Simulation summary

Fe2CoPt2Ir3 (space group Pmm2) (-1% biaxial strain in the (010) plane) was studied in CHGNet 0.3.0 (machine-learned potential), where its energy relative to the unstrained cell equals 1.297 meV/atom and its mean in-plane stress, positive in tension equals -1.529 GPa.
Within MACE-MPA-0 (machine-learned potential), MnCoPdNi (space group Pmmm) (+1% biaxial strain in the (001) plane) is found to have an energy relative to the unstrained cell of 1.566 meV/atom and a mean in-plane stress, positive in tension of 1.915 GPa.